crystal, functional, surface energy [J/m^2]
(22-1) pyroxene CaNiGe2O6 surface, r2SCAN, 1.06